| formula | space group | theory | result |
|---|---|---|---|
| cubic CoIr<sub>7</sub> | Fm-3m | DFT (r2SCAN) | Co-site V<sub>zz</sub> 0.00 ×10²¹ V/m² |
| monoclinic CuSe<sub>2</sub>Br | P2<sub>1</sub>/c | r2SCAN+rVV10 | Cu-site V<sub>zz</sub> 3.46 ×10²¹ V/m²; asymmetry parameter η of the Cu EFG tensor 0.23; absolute value of the nuclear quadrupole coupling constant of copper 18.4 MHz; max. NQR freq. (Cu) 9.27 MHz; Br-site V<sub>zz</sub> -14.1 ×10²¹ V/m²; asymmetry parameter η of the Br EFG tensor 0.79 |
| Eu5In2Sb6 | Pbam | r2SCAN+rVV10 | In-site V<sub>zz</sub> 6.44 ×10²¹ V/m²; asymmetry parameter η of the In EFG tensor 0.47; absolute value of the nuclear quadrupole coupling constant of indium 120 MHz; max. NQR freq. (In) 19.7 MHz |
| Ba4TeSeS2 | P2/m | r2SCAN+rVV10 | Te-site V<sub>zz</sub> 2.01 ×10²¹ V/m²; asymmetry parameter η of the Te EFG tensor 0.43; Se-site V<sub>zz</sub> 1.87 ×10²¹ V/m²; asymmetry parameter η of the Se EFG tensor 0.37 |
| cubic LiSrIrH<sub>6</sub> | F-43m | DFT (r2SCAN) | Li-site V<sub>zz</sub> 0.00 ×10²¹ V/m²; Sr-site V<sub>zz</sub> 0.00 ×10²¹ V/m²; Ir-site V<sub>zz</sub> 0.00 ×10²¹ V/m²; H-site V<sub>zz</sub> 1.17 ×10²¹ V/m²; asymmetry parameter η of the H EFG tensor 0.23; absolute value of the nuclear quadrupole coupling constant of hydrogen 0.081 MHz |
| monoclinic Na<sub>5</sub>EuTaAs<sub>4</sub> | Cc | r2SCAN+rVV10 | Eu-site V<sub>zz</sub> -9.15 ×10²¹ V/m²; asymmetry parameter η of the Eu EFG tensor 0.32; absolute value of the nuclear quadrupole coupling constant of europium 200 MHz; max. NQR freq. (Eu) 58.8 MHz; Ta-site V<sub>zz</sub> -7.04 ×10²¹ V/m²; asymmetry parameter η of the Ta EFG tensor 0.20 |
| tetragonal TiRhPtAu | I-4m2 | DFT (r2SCAN) | Ti-site V<sub>zz</sub> -2.25 ×10²¹ V/m²; asymmetry parameter η of the Ti EFG tensor 0.00; absolute value of the nuclear quadrupole coupling constant of titanium 13.4 MHz; max. NQR freq. (Ti) 2.88 MHz; Rh-site V<sub>zz</sub> 4.42 ×10²¹ V/m²; asymmetry parameter η of the Rh EFG tensor 0.00 |
| KNa3TcO5 | C2/m | DFT (r2SCAN) | K-site V<sub>zz</sub> 1.77 ×10²¹ V/m²; asymmetry parameter η of the K EFG tensor 0.13; absolute value of the nuclear quadrupole coupling constant of potassium 2.59 MHz; max. NQR freq. (K) 1.30 MHz; Tc-site V<sub>zz</sub> 22.4 ×10²¹ V/m²; asymmetry parameter η of the Tc EFG tensor 0.89 |